Computed values

ordered Zr0.8Ti0.2C (space group C2/m), sodium-on-zirconium substitution (site 1 of 2), 1 in 12; r2SCAN meta-GGA; substitutional energy: 7.15 eV
Ca5SbP2 (space group Fmmm), bismuth-on-phosphorus substitution, 1 in 8; r²SCAN+SOC (remark: doubtful: it includes the strain energy of another functional's geometry); substitutional energy: 1.51 eV
C15 TaV2 (space group Fd-3m), Ga substituting for V, 1 in 16; PET-OMAD-S (machine-learned potential); substitutional energy: -0.49 eV
tetragonal TiPbO3 (space group P4mm), ruthenium-on-lead substitution, 1 in 8; r²SCAN+rVV10; substitutional energy: 3.27 eV
ThOPo (space group P4/nmm), arsenic-on-polonium substitution, 1 in 8; DFT (PBEsol); substitutional energy: 0.64 eV
NbS (space group P-3m1), vanadium-on-niobium substitution, 1 in 18; SevenNet-l3i5 (machine-learned potential); substitutional energy: 0.15 eV
SeS (space group P212121), tellurium-on-selenium substitution (site 2 of 2), 1 in 16; MACE-MPA-0+D3(BJ) (machine-learned potential); substitutional energy: 0.14 eV
Hf4S4SeTe3 (space group P1), Sb substituting for Te (site 3 of 3), 1 in 6; r²SCAN+D3(BJ); substitutional energy: 1.49 eV
Al6Cu2CoRh (space group P3m1), germanium-on-aluminum substitution (next to 6 Al, 1 Co, 1 Cu and 3 Rh), 1 in 18; r2SCAN meta-GGA; substitutional energy: 0.57 eV
ZnPt4La (space group F-43m), silver-on-platinum substitution, 1 in 16; HSE06 hybrid DFT; substitutional energy: 1.15 eV
perovskite GaYO3, cadmium-on-yttrium substitution, 1 in 8; r2SCAN meta-GGA; substitutional energy: 8.62 eV
InSiTe3 (space group P-31m), lithium-on-indium substitution, 1 in 6; DFT-LDA (remark: doubtful: it includes the strain energy of another functional's geometry); substitutional energy: 0.02 eV
PtSnS3Se (space group Cm), arsenic-on-selenium substitution (next to 3 Sn), 1 in 6; rVV10; substitutional energy: 1.39 eV
AlAuTi (space group I4mm), silicon-on-aluminum substitution, 1 in 9; OFR2 (remark: doubtful: it includes the strain energy of another functional's geometry); substitutional energy: 0.39 eV
CuAu-type InCuS2, chromium-on-indium substitution, 1 in 8; HSE06 hybrid DFT (remark: doubtful: it includes the strain energy of another functional's geometry); substitutional energy: 0.60 eV
Ga6N4PAs (space group P3m1), tin-on-gallium substitution (site 5 of 6), 1 in 18; MACE-MPA-0 (machine-learned potential); substitutional energy: 1.63 eV
W3Ta (space group P4/mmm), scandium-on-tantalum substitution, 1 in 8; MACE-MPA-0 (machine-learned potential); substitutional energy: 1.27 eV
AlNiRh2 (space group Fm-3m), gold-on-nickel substitution, 1 in 8; DFT (PBEsol); substitutional energy: 0.65 eV
Ir7Cr (space group Fm-3m), nickel-on-chromium substitution, 1 in 4; r²SCAN+rVV10 (remark: doubtful); substitutional energy: 0.97 eV
cubic GaP, ruthenium-on-gallium substitution, 1 in 27; DFT (PBEsol) (remark: doubtful); substitutional energy: 1.52 eV
H-type La2Si2O7, indium-on-lanthanum substitution (site 1 of 4), 1 in 8; MACE-MPA-0 (machine-learned potential); substitutional energy: 6.57 eV
Mo3TaSe8 (space group Pm), bismuth-on-molybdenum substitution (site 3 of 3), 1 in 6; PET-OMat-S (machine-learned potential) (remark: doubtful: it includes the strain energy of another functional's geometry); substitutional energy: 3.77 eV
AgScP2O7 (space group C2), silicon-on-phosphorus substitution, 1 in 6; PET-OMat-S (machine-learned potential); substitutional energy: -0.15 eV
FeCo7Ni2 (space group P-1), Au substituting for Co (next to 9 Co, 1 Fe and 2 Ni), 1 in 21; r2SCAN meta-GGA; substitutional energy: 0.84 eV
AlSc4YN6 (space group Cm), sulfur-on-nitrogen substitution (next to 1 Al, 3 Sc and 2 Y), 1 in 12; DFT (PBEsol); substitutional energy: 1.28 eV
NiAs-type AlAs, bismuth-on-aluminum substitution, 1 in 18; DFT (PBEsol); substitutional energy: 1.65 eV
Au12Ge (space group Im-3), Cu substituting for Au, 1 in 24; r²SCAN+rVV10+SOC (remark: doubtful: it includes the strain energy of another functional's geometry); substitutional energy: -0.03 eV
MgZn5SeTe5 (space group P3m1), Sb substituting for Mg, 1 in 4; r²SCAN+D3(BJ) (remark: doubtful: it includes the strain energy of another functional's geometry); substitutional energy: 4.39 eV
2H-NbSe2, zirconium-on-niobium substitution, 1 in 8; MACE-MPA-0 (machine-learned potential) (remark: doubtful: it includes the strain energy of another functional's geometry); substitutional energy: -0.82 eV
MoTaN (space group P4/nmm), iron-on-molybdenum substitution, 1 in 8; DFT (PBEsol); substitutional energy: 0.62 eV
Ag2Au (space group I4/mmm), copper-on-silver substitution, 1 in 18; PET-OMat-S (machine-learned potential); substitutional energy: 0.30 eV
ordered In0.5Ga0.5As (space group R-3m), silicon-on-gallium substitution, 1 in 7; HSE06 hybrid DFT (remark: doubtful: it includes the strain energy of another functional's geometry); substitutional energy: 0.30 eV